LAK gives ordered Mg$_{0.4}$Zn$_{0.6}$O [R3m, no. 160] a calculated smallest direct gap of 2.036 eV. In the lab, Mg0.4Zn0.6O (alloy, wurtzite, P63mc) shows an optical gap of 4.35 eV (film, 298 K, direct-gap plot, excitonic edge, barrier layer, optical transmittance).

DFT-r2SCAN gives CsNaTe [P4/nmm] a calculated band gap of 2.59 eV.

SevenNet-0 (machine-learned potential) gives ordered InSb$_{0.25}$As$_{0.5}$P$_{0.25}$ [P-42m, no. 111] (-3% biaxial strain in the (110) plane) an E(ε) − E(0) of 10.57 meV atom⁻¹ and a mean biaxial stress (tension positive) of -1.861 GPa.

vdW-DF-cx predicts that AuZn$_2$ [I4/mmm, no. 139] (+2.25% uniaxial strain along [110], other dimensions held) (remark: without LO-TO splitting) has a maximum zone-center phonon frequency (no LO-TO splitting) of 210 1/cm.

DFT-PBE gives Sc2TaNbRu4Si4 [Pm] (+1.12% shear strain between [001] and [100]) a DOS within ~0.4 eV of E$_F$ of 0.571 states/eV per atom, an E(ε) − E(0) of 0.509 meV atom⁻¹ and a τ$_{shear}$ of 0.927 GPa.

r2SCAN+D3(BJ) predicts that hexagonal HgO has a ΔE relative to Pnma of 2.65 meV atom⁻¹.

DFT (LDA) gives fluorite-type Al$_2$Cu (-2% biaxial strain in the (001) plane) a calculated band gap of 0.00 eV. Experimentally, unstrained Al2Cu (Al2Cu type, I4/mcm) has a band gap of 0 eV (a metal, no gap).

DFT-r2SCAN predicts that ordered Cd$_{0.75}$Zn$_{0.25}$Se$_{0.5}$Te$_{0.5}$ [Cm, no. 8] has a shortest Cd nearest-neighbour distance of 2.663 angstrom and a longest Cd–neighbour distance in the first coordination sphere of 2.826 angstrom.